crystal	space group	theory	result
KTiO3	P4mm	PW91	energy of formation -2.33 eV/atom
Al1 As6 Ga1 In4	P3m1, #156	PET-MAD-S 1.6 (machine-learned potential)	shear modulus (Hill average) 29.57 GPa; Young's modulus (Hill average) 76.03 GPa; elastic constant C11 99.69 GPa; elastic constant C12 43.58 GPa; elastic constant C13 30.28 GPa; elastic constant C33 125.0 GPa